First-principles data

ordered NaIn2I0.5Cl2.5 (C2/m) by DFT-r2SCAN → mean distance from I to its 6 nearest neighbours 3.285 Å, mean distance from Cl to its 6 nearest neighbours 3.100 Å
ClHI2Rb4 (Cmmm) by DFT-r2SCAN → mean distance from I to its 6 nearest neighbours 3.581 Å